First-principles data

formula & symmetry & system & measured & functional & result \\
\hline
LiC2HO2 & P-1 & (010) face, film thickness 9.4 Å & - & r²SCAN & conduction band minimum below the vacuum level 3.19 eV \\
Ti5Ge3N & P63/mcm & - & - & r²SCAN & unit cell dimension a 7.496 angstrom; c lattice constant 5.238 angstrom \\
Y2Ir6B & Fm-3m & - & - & PET-OMat-S (machine-learned potential) & average volume per atom 15.6 Å^3/atom \\
HfYP2 & - & slab model of the (11-20) surface, film thickness ~8 Å, plane indexed on the ordered lattice & - & r²SCAN & vacuum work function 3.71 eV \\
SnPb3MgS5 & R3m & - & - & TASK & calculated smallest direct gap 1.334 eV \\
Pd2Pt3Ba8 & C2/m & - & - & PBEsol & softest optical mode frequency at q = 0 (negative if unstable) 27.98 cm^-1 \\
MgCu2SiS2Se2 & Fmm2 & (110) surface, 5.5 Å film & - & PBEsol & conduction band minimum below the vacuum level 4.37 eV \\
ordered In0.6Al0.4P0.4As0.6 & Imm2 & (100) face, film thickness 8.2 Å & - & LDA & conduction band minimum below the vacuum level 4.12 eV \\
B1 NbC & - & sodium substitutional on niobium (NaNb), 1/16 substitution & - & PBEsol & DOS within ~0.4 eV of EF 0.353 states/eV per atom \\
Ru3TaSi2 & P4/mmm & - & - & PBEsol & bulk elastic modulus 276 GPa \\
ordered Mg0.75Hg0.25S0.25Se0.75 & Pm & - & - & PBEsol & G_Hill 14.71 GPa; aggregate Young's modulus Y (VRH) 40.23 GPa; Poisson's ratio νH in the Hill approximation 0.367; polycrystalline P-wave velocity 4.012 km s⁻¹; transverse elastic wave velocity in the polycrystal 1.839 km s⁻¹; Debye temperature from elastic constants 208.6 K \\
GaCr2C & R-3m & (11-20) face, film thickness 5.7 Å & bulk GaCr2C (Cr2AlC type, P63/mmc): band gap = 0 eV (a metal, no gap) & HSE06 & calculated band-gap energy 0.00 eV \\